Simulation summary

We ran DFT-LDA on Cu1 Sn2 (space group Fm-3m) (remark: doubtful) and found that its density of states within about 0.2 eV of the Fermi energy is 0.488 states/eV per atom and its mean carrier speed at the Fermi energy is 10.89 10⁵ m/s.
When Ge1 P1 Sr1 Zn2 (space group I4mm) is calculated with HSE06 hybrid DFT, the density of states within about 0.2 eV of the Fermi energy is 0.142 states/eV per atom.
When Al1 Ni2 Ru3 (space group P3m1) is calculated with LDA (VWN), the density of states within about 0.2 eV of the Fermi energy is 0.823 states/eV per atom.
When Ag1 Mg1 Sn2 Sr1 (space group I-4m2) is calculated with r2SCAN+D3(BJ)+SOC, the density of states within about 0.2 eV of the Fermi energy is 0.208 states/eV per atom.